First-principles data

BEEF-vdW run on zircon-type O₄SiZr, Zn-for-Zr substitution (Zn(Zr)), on 1 of 6 sublattice sites finished: substitution energy = 11.1 eV
hybrid DFT (HSE06) run on cubic Pd₃V in Pm3̄m, #221, Zr-for-vanadium substitution (Zr(V)), on 1 of 8 sublattice sites (remark: not the ground state; doubtful: it includes the strain energy of another functional's geometry) finished: substitution energy = -3.1 eV
hybrid DFT (HSE06) run on monoclinic Nb₂PtTe₆ in C2/m, #12, Mo-for-Nb substitution (Mo(Nb)), on 1 of 10 sublattice sites (remark: doubtful: it includes the strain energy of another functional's geometry) finished: substitution energy = 1.2 eV
DFT (r2SCAN) run on U2SbN2 in P-3m1, S substituting for Sb, 1 in 6 finished: substitution energy = -2.0 eV
hybrid DFT (HSE06) run on trigonal MoSe₃TeTi in P3m1, #156, S-for-Se substitution (S(Se)) (site 2 of 3), on 1 of 12 sublattice sites (remark: doubtful: it includes the strain energy of another functional's geometry) finished: substitution energy = -0.2 eV
hybrid DFT (HSE06) run on FrZnAs in P-6m2, Ag substituting for Zn, 1 in 12 finished: substitution energy = 1.2 eV
hybrid DFT (HSE06) run on monoclinic CdMg₂Se₃ in Cc, #9, P-for-Se substitution (P(Se)) (site 2 of 3), on 1 of 18 sublattice sites (remark: doubtful: it includes the strain energy of another functional's geometry) finished: substitution energy = 3.1 eV
DFT (PBEsol) run on trigonal Ba₅Nb₄O₁₅ in P3̄m1, #164, Mn-for-Nb substitution (Mn(Nb)) (3-fold site), on 1 of 4 sublattice sites finished: substitution energy = 5.1 eV